Formula  Case  Functional  Remark  Result
hexagonal BN  H_i–N_B complex, at the measured lattice, charge 0, spin 1/2, about Cs symmetry, nucleus: N with 1 H at 1.00 Å and 2 B at 1.42 Å, 2.41 Å from the atom with the most spin  HSE  the sign means little, as η is near 1  ¹⁴N nuclear quadrupole coupling constant 1.80 MHz; asymmetry parameter of the electric-field-gradient (EFG) tensor 0.95
hydroxylated α-Al2O3(0001), with 15.3 bridging OH per nm²  reaction O-H* + Ga2Cl6 → O-Ga2Cl5* + HCl (first ligand exchange), 1.37 nm² cell  ωB97M-V//r2SCAN+rVV10  not checked against measurements; other bonds change too  reaction energy ΔE, separated reactants → separated products -1.11 eV; product-complex energy relative to the separated reactants (products adsorbed, not yet desorbed) -1.70 eV; ΔE_des of the gaseous product 0.59 eV
substitutional chlorine impurity (Cl_O) in an amorphous oxide of In and Ga in the atomic ratio 3:1  at an O site originally bonded to Ga at 1.84 Å, Ga at 1.88 Å, In at 2.18 Å  DD-PBE0  a learned potential made the glass; not checked against measurements; one site in one model  Fermi level, counted upwards from the conduction band minimum, at which the ion takes two electrons and parts into a neutral O vacancy and a distant ion (charge +1) 0.35 eV
gas-phase protolysis MoH2(EtCp)2 + CH3OH → MoH2(CH3O)(EtCp) + EtCpH  EtCpH: 1-ethylcyclopentadiene  PW6B95-D3(BJ)//ωB97X-D3(BJ)  the same calculation in ωB97M-V missed its lab check on activation energies; part of the path wasn't followed, so the barrier may be higher  enthalpic barrier at 298 K from infinitely separated reactants along the singlet reaction path 162.7 kJ mol⁻¹